Calculated properties

Formula & Space group & Method & Atomic volume [Å3/atom] \\
\hline
BiNbCaNaO$_6$ & #216 & DFT (PBEsol) & 14 \\
LaIn$_3$ intermetallic & #221 & DFT-LDA & 25 \\